Simulation summary

SbPSe (Immm) | GGA-PBEsol | mass density: 5.715 g/cm³ | mean nearest-neighbour distance: 2.552 angstrom | unit cell dimension a: 3.818 angstrom | unit-cell edge length b: 5.325 angstrom | c-axis lattice parameter: 13.24 angstrom | mean distance between the antimony site and the 9 closest atoms: 3.014 angstrom
Ir2Ag5 (C2/m) | r²SCAN | mass density: 13.27 g/cm³ | mean nearest-neighbour distance: 2.696 angstrom | unit cell dimension a: 9.428 angstrom | unit-cell edge length b: 3.948 angstrom | c-axis lattice parameter: 6.241 angstrom | β (conventional cell): 95.45 deg
HgMg2S2Se (R3m) | HSE | mass density: 4.362 g/cm³ | mean nearest-neighbour distance: 2.506 angstrom | Mg–neighbour distance averaged over the 4 closest atoms: 2.497 angstrom
WVIr2 (P4/mmm) | r²SCAN | mass density: 17.99 g/cm³ | mean nearest-neighbour distance: 2.693 angstrom | unit cell dimension a: 2.750 angstrom | c-axis lattice parameter: 7.557 angstrom | mean distance between the tungsten site and the 12 closest atoms: 2.750 angstrom
VCo (Pm-3m) | r²SCAN | mass density: 7.568 g/cm³ | mean nearest-neighbour distance: 2.502 angstrom | unit cell dimension a: 2.889 angstrom | mean distance between the cobalt site and the 8 closest atoms: 2.502 angstrom
BaWF6 (Fm-3m), -2% axial strain in the [001] direction | r²SCAN | mass density: 3.891 g/cm³ | mean nearest-neighbour distance: 2.027 angstrom | shortest bond length from Ba to its first coordination sphere: 2.510 angstrom | maximum distance from Ba to its first-shell neighbors: 2.599 angstrom | mean transverse strain ε_trans: 0.164 %
BaSrMg4In2Ga2 (Amm2) | r²SCAN | mass density: 4.260 g/cm³ | mean nearest-neighbour distance: 2.924 angstrom | unit cell dimension a: 6.676 angstrom | unit-cell edge length b: 6.654 angstrom | c-axis lattice parameter: 12.13 angstrom | Ba–neighbour distance averaged over the 16 closest atoms: 3.723 angstrom
RbBaSrO6Cl (R3m) | r²SCAN | mass density: 4.549 g/cm³ | mean nearest-neighbour distance: 1.982 angstrom | unit cell dimension a: 5.793 angstrom | c-axis lattice parameter: 16.65 angstrom | mean distance between the chlorine site and the 6 closest atoms: 1.700 angstrom
Ba3Ta2O8 (R-3m) | r²SCAN | mass density: 6.589 g/cm³ | mean nearest-neighbour distance: 2.031 angstrom | unit cell dimension a: 6.074 angstrom | c-axis lattice parameter: 21.34 angstrom | Ta–neighbour distance averaged over the 4 closest atoms: 1.850 angstrom
PbHgSe2 (P3m1) | r²SCAN | mass density: 6.902 g/cm³ | mean nearest-neighbour distance: 2.761 angstrom | unit cell dimension a: 4.386 angstrom | c-axis lattice parameter: 16.34 angstrom | mean distance between the lead site and the 4 closest atoms: 2.969 angstrom
PtCuGa2 (I-4m2) | r²SCAN | mass density: 11.79 g/cm³ | mean nearest-neighbour distance: 2.670 angstrom | unit cell dimension a: 3.776 angstrom | c-axis lattice parameter: 7.860 angstrom | mean distance between the platinum site and the 12 closest atoms: 2.707 angstrom
NbW2 (C2/m) | r²SCAN | mass density: 15.46 g/cm³ | mean nearest-neighbour distance: 2.759 angstrom | unit cell dimension a: 9.617 angstrom | unit-cell edge length b: 4.531 angstrom | c-axis lattice parameter: 5.551 angstrom | β (conventional cell): 125.1 deg
HgInNO (Pmc21) | r²SCAN | mass density: 8.593 g/cm³ | mean nearest-neighbour distance: 2.142 angstrom | unit cell dimension a: 3.759 angstrom | c-axis lattice parameter: 5.829 angstrom | mean distance between the mercury site and the 4 closest atoms: 2.314 angstrom
Y2AuAg (Amm2) | r²SCAN | mass density: 8.287 g/cm³ | mean nearest-neighbour distance: 3.010 angstrom | unit cell dimension a: 4.708 angstrom | unit-cell edge length b: 3.754 angstrom | c-axis lattice parameter: 10.95 angstrom | mean distance between the gold site and the 9 closest atoms: 3.047 angstrom
AgCuSn (P-6m2) | r²SCAN | mass density: 8.759 g/cm³ | mean nearest-neighbour distance: 2.748 angstrom | unit cell dimension a: 4.510 angstrom | c-axis lattice parameter: 3.122 angstrom | mean distance between the tin site and the 3 closest atoms: 2.604 angstrom
RbBTiO4 (F-43m) | r²SCAN | mass density: 3.199 g/cm³ | mean nearest-neighbour distance: 1.752 angstrom | unit cell dimension a: 7.560 angstrom | mean distance between the rubidium site and the 4 closest atoms: 3.110 angstrom